Simulation summary

Compound; Space group; Case; Method; Remark; Result
HfCl4 adsorbed on α-cristobalite SiO2(101) with 4.9 single silanols per nm²; -; coverage 0.61 per nm², intact; r²SCAN+rVV10; -; "E_def,surf 0.59 eV; E_def(adsorbate) 1.18 eV; interaction energy (E_int) of the distorted fragments, adsorbate and surface -2.93 eV; change in nonlocal dispersion energy on adsorption -0.45 eV; ΔZPE_ads 0.02 eV; top harmonic vibrational wavenumber of the adsorbate 383 cm⁻¹"
hcp-Ru (43-74) twin GB; -; -; r2SCAN; "this method missed its lab check; a lower structure may exist"; "excess energy of the grain boundary per unit area 2.04 J/m2; excess volume divided by interface area, δV 0.19 Å"
a-InGaZnO4; -; "Zn atom (with a share of the trapped electrons; neighbours O at 1.89, 1.98 and 2.00 Å; nearest metal In at 2.68 Å; 2.27 Å from the defect) at an O vacancy holding one H (charge -1; as H on metal; the missing O was bonded to 1 In, 1 Ga and 2 Zn; nearest metals Ga at 2.0 Å, In at 2.1 Å, Zn at 2.3 Å, Zn at 2.4 Å and In at 3.6 Å)"; LAK ΔSCF on r²SCAN geometries; "not checked against measurements; a learned potential made the glass; it may ionize in a larger cell; metals trap two of the electrons, and in HSE06 such forms are almost never as stable as charge +1; without the cell's charged background, about 0.2 eV higher per unit of positive charge"; Zn 2p binding energy relative to the average for zinc in the defect-free film -0.59 eV
amorphous Al2O3 with OH (rearranged, 5.4 HF adsorbed per nm²); -; surface area of 1.11 nm² per cell; rev-vdW-DF2//r²SCAN+rVV10; "a rebuilt layer, which a real surface needn't reach; one patch of a glass that a learned potential made"; ΔE_vac vs. the unmodified surface (referenced to the potential deep in the slab) 0.46 eV
amorphous HfO2 surface with an OH density of 6.7 nm⁻²; -; reaction OH* + Hhfac → hfac* + H2O (Hhfac = hexafluoroacetylacetone (enol)), A = 1.19 nm², P = 10 Pa; transition-state theory on rev-vdW-DF2//r²SCAN+rVV10; "this method missed its lab check on sticking probabilities; one patch of a glass that a learned potential made; other bonds change too; with estimated vibrations"; "log10 of net reaction events per site per second at 150 °C, disregarding competing reactions 4.2; log10 of net reaction events per site per second at 250 °C, disregarding competing reactions 2.2; log10 of net reaction events per site per second at 350 °C, disregarding competing reactions 1.3; log10 of net reaction events per site per second at 450 °C, disregarding competing reactions 1.2"
clean (110) surface of molybdenum; -; "surface Mo atom (bonded to 10 Mo, and to S of the adsorbate; level with the adsorbate-free surface's top heavy atom; one of 3 alike) beside reacted H2S (split into S (on Mo) and 2 × H (on Mo)), coverage 0.89 × 10¹⁴ cm⁻²"; RPBE ΔSCF on r²SCAN+rVV10 geometries; other products may be lower; "molybdenum 3d5/2 electron binding energy below the Fermi level after calibration against a single experimental peak 227.79 eV; Mo 3d5/2 CLS relative to the substrate component -0.10 eV"
diamond cubic Si; Fd-3m; N on Si's site next to Pt on Si's site, charge +1, C3v symmetry, local vibrational mode: the only one, 2-fold degenerate; RPBE at r²SCAN's lattice; -; vibrational wavenumber in the harmonic approximation using a cell with 64 sites 557 cm⁻¹